First-principles data

Within r²SCAN, a ZnCu3Sr3(010) slab [Cmcm] (remark: on (010), next to Cu and Sr) is found to have a barrier to splitting gaseous H2 in r2SCAN of 0.083 eV, an energy of H2's fragments side by side in r2SCAN of -1.12 eV and a transition-state energy for splitting H2 in r2SCAN of 0.08 eV.
aragonite-type barium carbonate was studied in the study of doping limits (r²SCAN, against HSE06's band edges), where its p-type doping limit above the valence-band top equals 0.27 eV.
Within r²SCAN+rVV10, a titanium trisulfide(10-3) slab [P21/m] is found to have a surface energy of 0.3 J/m2.
Mn at the Cu position (Mn_Cu) in Cu3PSe2S2 [Pmn21] was studied in r²SCAN, against HSE06's band edges, where its defect's donor level, below the conduction-band bottom equals 0.48 eV, its defect's acceptor level, above the valence-band top equals 1.29 eV and its defect's deepest level, from the nearer band edge equals 0.48 eV.